First-principles data

| Formula | Space group | Case | Method | Remark | Result |
|---|---|---|---|---|---|
| silver manganese phosphate (AgMnPO<sub>4</sub>) | P-1 | Si<sub>P</sub> defect (site 1 of 2), 1 in 4 | TPSS | - | net spin magnetization integrated over the cell 19 μ_B; largest local magnetic moment (spin contribution) 4.427 μ_B |
| Sc<sub>2</sub>InGaO<sub>6</sub> (scandium indium gallium oxide) | R3 | Cd<sub>Ga</sub> defect, 1 in 4 | r2SCAN | - | net spin magnetization integrated over the cell 1 μ_B; largest local magnetic moment (spin contribution) 0.120 μ_B |
| Au<sub>2</sub>InSb (gold indium antimonide) | P2<sub>1</sub>/m | (100) surface plane, 11.2 Å film | PBE+D3(BJ) | doubtful: it includes the strain energy of another functional's geometry | surface formation energy 0.80 J/m² |
| HgCd<sub>2</sub>S<sub>2</sub>Se | P3m1 | Bi<sub>Se</sub> defect, 1 in 4 | WC | doubtful: the moment doesn't fit the electron count, so bands are partly filled on this k-mesh | net spin magnetization integrated over the cell 0.667 μ_B; largest local magnetic moment (spin contribution) 0.317 μ_B |